[r2SCAN] Ba₂GdWO₆ [Fm-3m]: rigidity modulus = 72 GPa, modulus of elasticity in tension = 186 GPa
[r2SCAN+rVV10] MnTi₂S₆ [C2/m]: rigidity modulus = 21 GPa, modulus of elasticity in tension = 53 GPa
[r2SCAN] Mn₄FeGe [C2/m]: rigidity modulus = 43 GPa, modulus of elasticity in tension = 112 GPa
[r2SCAN+rVV10] Mg₄TeSe₂S [R-3m]: rigidity modulus = 45 GPa, modulus of elasticity in tension = 110 GPa
[r2SCAN+rVV10] CdBeSe2 [Pna21]: rigidity modulus = 29 GPa, modulus of elasticity in tension = 75 GPa
[r2SCAN+D4] MoTeSe [P-3m1]: rigidity modulus = 30 GPa, modulus of elasticity in tension = 72 GPa
[r2SCAN] Co(SCN)2 [C2/m]: rigidity modulus = 11 GPa, modulus of elasticity in tension = 28 GPa
[PBEsol] Ti₅CuGa₃ [P6₃/mcm]: rigidity modulus = 75 GPa, modulus of elasticity in tension = 189 GPa